{"compound": "monoclinic barium calcium uranium oxide Ba2CaUO6", "space_group": "C2/m", "method": "r2SCAN", "average Bader volume of Ba [Å³]": 24.0, "average Bader volume of Ca [Å³]": 11.4, "average Bader volume of U [Å³]": 13.8, "average Bader volume of O [Å³]": 15.1}